We ran LDA+U on GdIr2Si2 (I4/mmm) (+2% biaxial strain in the (001) plane, other dimensions held) and found that its density of states within about 0.4 eV of the Fermi energy is 0.361 states/eV per atom and its maximum spin magnetic moment on a single atom is 6.931 μB.
When SnPtRh₂ (P4/mmm) is calculated with DFT (PBEsol), the lowest zone-center optical phonon frequency (negative if imaginary) is 112.6 cm-1, the phonon-limited basal-plane resistivity at 300 K is 21.37 micro-ohm cm, the phonon-limited resistivity along the c axis at 300 K is 17.27 micro-ohm cm, the electron-phonon coupling strength λ is 0.421 and the conduction-electron mean free path at 300 K is 5.136 nm.
When ordered SrMgAuSi₀.₅Ge₁.₅ (C2) is calculated with r2SCAN+SOC, the density of states within about 0.4 eV of the Fermi energy is 0.228 states/eV per atom and the mixing energy relative to SrMgAuSi₂ and SrMgAuGe₂ in the I4̄m2 structure is -2.257 meV/atom.
We ran vdW-DF3-opt2 on W3Zn2CdAl6 (Fmmm) and found that its density of states within about 0.4 eV of the Fermi energy is 0.139 states/eV per atom and its mixing energy relative to WZnAl₂ and WCdAl₂ in the I4/mmm structure is 12.57 meV/atom.
We ran DFT (LDA) on AuNa₂As (Cmcm) and found that its calculated band gap Eg is 0.2 eV.
When ordered In₀.₂₅Ga₀.₇₅Sb₀.₅As₀.₅ (R3m) is calculated with PET-OMAD-S (machine-learned potential), the volume is 27 A^3/atom.
We ran HISS on ordered Nb₂Te₀.₅Se₀.₅ (Imma) and found that its calculated band gap Eg is 0.0 eV.
We ran DFT (PBEsol) on Cu₃MoTi₄ (P4/mmm) (cell parameters taken from Ti₄MoRu₃) and found that its density of states within about 0.2 eV of the Fermi energy is 1.051 states/eV per atom, its spin polarization around the Fermi energy is 3.26 % and its maximum spin magnetic moment on a single atom is 0.559 μB.
When NiPSe₃ (C2/m) (biaxial ε∥ = +1.2%, (001) plane) is calculated with DFT (r2SCAN) (remark: not the ground state), the calculated band gap Eg is 0.5 eV. As measured, unstrained NiPSe3 (C2/m) has an optical gap of 1.2 eV.
We ran DFT (r2SCAN) on ordered BeSe₀.₂₅Te₀.₇₅ (P4̄m2) and found that its lowest zone-center optical phonon frequency (negative if imaginary) is 79.70 cm-1, its κl,avg (300 K) is 40.48 W/m-K, its κ_lat ⊥ c at 300 K is 44.93 W/m-K, its lattice thermal conductivity in the c direction at 300 K is 31.57 W/m-K and its direction-averaged lattice contribution to the thermal conductivity at 300 K with every element isotopically pure is 56.61 W/m-K.
When Ga₃Al₂N₄P (Imm2) is calculated with hybrid DFT (HSE06), the longitudinal sound velocity vl (polycrystalline) is 7.981 km/s, the transverse elastic wave velocity in the polycrystal is 4.577 km/s and the ΘD (elastic) is 652.2 K.
When AuLaO₂ (R3̄m) (biaxial ε∥ = +1%, (0001) plane) is calculated with N12, the volume is 19 A^3/atom.
When Zn₃MnTe₄ (P4̄2m) is calculated with DFT (PBEsol), the lattice parameter a is 6.100 Å, the c is 6.085 Å, the D_calc is 5.585 g/cm3 and the mean nearest-neighbour (NN) spacing is 2.636 Å.
When Ge2MnSe4 (R-3m) (at 3 GPa) is calculated with SOGGA, the magnetic moment per atom is 0.5 μB per atom.
When RhRuHf₂ (P4/mmm) is calculated with DFT (r2SCAN), the in-plane ρλ product is 10.68 10⁻¹⁶ Ω m² and the ρ0λ along c is 10.02 10⁻¹⁶ Ω m².
We ran DFT (r2SCAN) on MgBe2Zn2Se5 (R3m) (remark: doubtful) and found that its lattice thermal conductivity in the c direction at 300 K is 7.114 W/m-K.
When Ga₃HfCo₄ (Im3̄m) is calculated with MACE-MPA-0 (machine-learned potential), the polycrystalline shear modulus in the Voigt-Reuss-Hill approximation is 69.19 GPa, the Young's modulus (Voigt–Reuss–Hill average) is 183.0 GPa, the highest Gamma-point phonon wavenumber of the calculated cell is 236.3 cm-1, the mixing energy relative to CoGa and CoHf in the Pm3̄m structure is -25.50 meV/atom, the isotropic Poisson ratio (VRH) is 0.322 and the longitudinal sound velocity vl (polycrystalline) is 5.120 km/s.
We ran DFT (PBEsol) on ordered Mg₀.₄Zn₀.₆S₀.₆Te₀.₄ (R3m) (+2% strain along the [11̄00] axis, no transverse cell relaxation) and found that its lowest zone-center optical phonon frequency (negative if imaginary) is 27.68 cm-1.
We ran DFT (PBEsol) on Sn₂Al₃RuSc₃ (P6̄2m) and found that its elastic constant C33 is 162.4 GPa, its elastic constant C44 is 77.06 GPa, its isotropic Poisson ratio (VRH) is 0.244, its longitudinal sound velocity vl (polycrystalline) is 5.639 km/s, its transverse elastic wave velocity in the polycrystal is 3.280 km/s and its ΘD (elastic) is 405.0 K.
When GaZn₂AgBa (Imm2) (at a pressure of 2 GPa) is calculated with hybrid DFT (HSE06), the density of states within about 0.2 eV of the Fermi energy is 0.352 states/eV per atom.
We ran EAM (force field) on AuNi₂Pt₃ (P4/mmm) (at a pressure of 7.5 GPa) (remark: without LO-TO splitting) and found that its highest phonon wavenumber at q = 0 (without LO–TO splitting) is 247 cm-1.
When MoHf₂Si₆ (C222) is calculated with DFT (r2SCAN), the bulk resistivity at room temperature is 19 micro-ohm cm.
When CdAuBaGe₂ (I4̄m2) is calculated with LAK, the volume is 25 A^3/atom.
We ran optB88-vdW on PbGe₂Si₅ (Pmm2) (remark: doubtful: the gap is so narrow that the bands may be crossed or inverted) and found that its calculated band gap Eg is 0.1 eV.
We ran MS-PBEl on AlZn₂Rh₄Ti (P4/mmm) and found that its density of states within about 0.2 eV of the Fermi energy is 0.210 states/eV per atom.
We ran hybrid DFT (HSE06) on CsH₂SI (Pmma) (cell parameters taken from RbH₂SI) and found that its calculated band gap Eg is 5.0 eV.
When Si4GeSn3 (Cmm2) is calculated with DFT (PBEsol), the bulk modulus K is 65 GPa.
We ran DFT (LDA) on Al2PAs (R3m) and found that its effective mass of electrons is 0.32 mₑ.
We ran RPA@r2SCAN on Na₂GeBr₄ (Cmmm) and found that its enthalpy of formation is -1.4 eV per atom.
We ran DFT (PBEsol) on NaCaInF6 (P3) and found that its elastic constant C33 is 134.4 GPa, its elastic constant C44 is 45.46 GPa, its isotropic Poisson ratio (VRH) is 0.291, its longitudinal sound velocity vl (polycrystalline) is 5.633 km/s, its transverse elastic wave velocity in the polycrystal is 3.057 km/s and its ΘD (elastic) is 448.8 K.
We ran PET-OMAD-S (machine-learned potential) on ordered Sn₀.₁₂₅Si₀.₈₇₅C (F4̄3m) and found that its enthalpy of formation is -0.1 eV per atom.
We ran DFT (PBEsol) on In₄NAs₂Bi (R3m) (cell parameters taken from In₄NAs₂Sb) and found that its density of states within about 0.2 eV of the Fermi energy is 0.169 states/eV per atom.